Calculated properties

* HfSiO4 in I4_1/amd, hafnium-site copper: DFT-r2SCAN (remark: this charge state isn't settled) Bader charge on Cu for defect charge state q = 0 1.54 e